Computed values

In4NPAs2 (P1) by PBE -> mass density 5.454 g cm⁻³, avg. NN distance rNN 2.414 Å, length of lattice vector a 7.898 Å, unit-cell edge length b 7.900 Å, lattice constant c 8.275 Å
6H-SiC (P63mc), started as P63mc (form 2) by PBEsol (remark: doubtful: it includes the strain energy of another functional's geometry) -> energy relative to the P-6m2 phase -562.4 meV per atom
ordered Na0.5K0.5Cl (R-3m, rhombohedral), in the NaAgCl2 lattice by HSE06@PBE -> calculated band gap 6.89 eV
B1 cadmium oxide by PBEsol -> B0 147 GPa; vs measured: bulk modulus 140 GPa
Ru2RhPt (P3m1, trigonal) by SevenNet-0 (machine-learned potential) -> volume 14.5 Å^3/atom
Cd2PI (R3m, rhombohedral), +3% strain along [1-100], no Poisson relaxation by PET-OMat-S (machine-learned potential) -> elastic strain energy 5.085 meV per atom, longitudinal stress in uniaxial tension (+) or compression (−) 1.575 GPa
TiMoN2 (P4/mmm, tetragonal) by SevenNet-l3i5 (machine-learned potential) (remark: without LO-TO splitting) -> highest Γ-point phonon frequency 408 1/cm
CuPt-ordered InGaSb2 (R3m), at 2 GPa by PBEsol -> lowest Γ-point phonon frequency excluding acoustic modes (imaginary reported as negative) 28.72 1/cm
Na2Mg5Sn3 (I4/mmm, tetragonal) by MACE-MPA-0 (machine-learned potential) -> volume 26.2 Å^3/atom
InAlAsP (R3m, rhombohedral) by GW (G₀W₀@PBE) -> calculated minimum direct band gap 1.527 eV
AlBN2 (P-6m2, hexagonal) by GW (G₀W₀@PBE) -> calculated minimum direct band gap 4.471 eV
Eu2PtNi6P4 (Pmn2_1, orthorhombic) by PBE+U -> length of lattice vector a 3.798 Å, unit-cell edge length b 9.347 Å, lattice constant c 10.66 Å
InScAl2N4 (P3m1, trigonal), +2% (10-10) biaxial strain by r2SCAN -> conduction-band effective mass 0.29 mₑ
Li2ClBr (P3m1), +2% biaxial strain in the (0001) plane, other dimensions held by B3LYP -> calculated band gap 6.73 eV
CoPd (R-3m, rhombohedral) by PBEsol -> near-Fermi-level density of states (DOS, window half-width ≈ 0.2 eV) 1.082 states/eV per atom, average vF 3.560 10⁵ m/s, spin polarization ratio near the Fermi energy -73.42 %, maximum local spin moment 1.909 Bohr magnetons; vs measured: CoPd (phase not stated): ordered moment 2 μB (for Co, neutron diffraction)
Ga2AlAs3 (Cm, monoclinic) by PBE+SOC -> conduction-band effective mass 0.06 mₑ